[transition-state theory on ωB97M-V//r2SCAN+rVV10] OH-terminated amorphous SiO2 (4.1 OH nm⁻²), reaction O-[C4H12NSi]* + AlMe2(OiPr) → O-AlMe(OiPr)* + [C4H12NSi]Me (AlMe2(OiPr) = isopropoxodimethylaluminium) at a full inhibitor layer of bis(dimethylamino)dimethylsilane (bound by SiMe2(NMe2)2 + H* → SiC4H12N* + C2H7N; 2.1 per nm²), less one molecule per cell,, 1.45 nm² cell, gas at 10 Pa (remark: not checked against measurements; one patch of a glass that a learned potential made; the reference layer relaxed to a lower form; the slab has a lower form; with estimated vibrations): decadic logarithm of the rate coefficient in s⁻¹ for reaction out of the adsorbed state at 250 °C = -8.5